Task: estimate the ωB97M-V//r2SCAN+rVV10 result for the reaction N-H* + Ru(EtCp)2 → N-Ru(EtCp)* + EtCpH (Ru(EtCp)2 = bis(ethylcyclopentadienyl)ruthenium) at a full inhibitor layer of methanesulfonic acid (bound by MeSO3H + NH2* → CH3SO3* + NH3; 3.4 per nm²), less one molecule per cell, on a-Si3N4 with 4.3 NH2/nm² and 4.3 NH/nm² (A = 1.16 nm² per cell) (remark: not checked against measurements; a spectator ligand has slipped on or left its metal; an unconfirmed saddle; its edge-sharing tetrahedra may be unusually reactive; one patch of a glass that a learned potential made; the slab has a lower form).
Answer: transition-state energy (relative to the separated reactants) 2.81 eV, activation barrier (from the adsorbed state) 3.84 eV and shift of the transition-state energy by the inhibitor (inhibited less uninhibited surface, each at its best site) 0.82 eV

Q: What does r2SCAN+rVV10 give for the reaction O-H* + SiH3(NiPr2) → O-SiH2(NiPr2)* + H2 (SiH3(NiPr2) = (diisopropylamino)silane) on amorphous SiO2 with 4.1 OH per nm² (1.45 nm² cell) (remark: this method missed its lab check on barriers; one patch of a glass that a learned potential made; the slab has a lower form)?
A: The transition-state energy (relative to the separated reactants) is 0.51 eV.

Q: What does r2SCAN+rVV10 give for the reaction [C6H6N]* + CoCp2 → C5H5* + [C6H6N]Co(C5H5) (CoCp2 = bis(cyclopentadienyl)cobalt) at a full inhibitor layer of aniline (bound by aniline → C6H6N* + ½ H2; 5.4 per nm²) on clean (111) surface of copper (A = 1.48 nm² per cell) (remark: not checked against measurements; a surface atom is drawn up, over an unknown barrier; an inhibitor lifts off the surface, over an unknown barrier; from a constrained structure, not a true saddle)?
A: The transition-state energy (relative to the separated reactants) is 2.40 eV and the activation barrier (from the adsorbed state) is 2.98 eV.

Task: estimate the optB88-vdW//r2SCAN+rVV10 result for the reaction [C6H13S]* + HfCp(NMe2)3 → NMe2* + [C6H13S]Hf(C5H5)(NMe2)2 (HfCp(NMe2)3 = (cyclopentadienyl)tris(dimethylamido)hafnium) at a full inhibitor layer of hexanethiol (bound by HexSH → C6H13S* + ½ H2; 6.1 per nm²) on bare W(110) (1.48 nm² cell) (remark: not checked against measurements; from a constrained structure, not a true saddle).
Answer: transition-state energy (relative to the separated reactants) 14.10 eV and activation barrier (from the adsorbed state) 14.67 eV